We ran r²SCAN ΔSCF on a Ga-on-Sb antisite defect adjacent to a substitutional Te impurity at the Sb site in zinc-blende GaSb [F$\bar{4}$3m] (charge -1, atom: Sb with 4 Ga at 2.64 to 2.69 Å, 4.3 Å from the defect) (remark: such values missed their lab check, which had only other elements; one k-point can split like atoms by about 0.3 eV) and found that its Sb 3d BE shift vs. pristine crystal is -0.31 eV, its Sb 3d initial-state CLS vs. defect-free bulk is -0.30 eV and its final-state contribution to the Sb 3d core-level shift relative to the perfect crystal is -0.01 eV.
When B on Ge's site next to Sb on Ge's site in diamond-cubic Ge [Fd-3m] (at the measured lattice, charge 0, atom: Sb with 1 B at 2.33 Å and 3 Ge at 2.65 Å, part of the defect) is calculated with r²SCAN ΔSCF (remark: such values missed their lab check, which had only other elements; one k-point can split like atoms by about 0.3 eV), the Sb 3d core-level binding energy shift relative to substitutional Sb on the Ge site in charge state +1 is -0.24 eV, the initial-state component of the Sb 3d XPS chemical shift, referenced to antimony substituting for germanium in the +1 charge state is -0.26 eV and the core-hole screening contribution to the Sb 3d binding-energy shift with respect to substitutional Sb_Ge with charge +1 is 0.02 eV.